crystal, case, theory, remark, (+1/0) charge transition level above the VBM of 4H-SiC [eV]
O vacancy with added F near the interface of SiO2 on the polar faces of 4H-SiC (model 3), "in a-SiO₂ 0.8 Å from interface 1, the Si-face 4H-SiC(0001)/a-SiO₂ interface", HISS, one site in one model; the passivant doesn't stay bonded at the defect; its depth differs with its charge; the same calculation in HSE06 missed its lab check, 1.57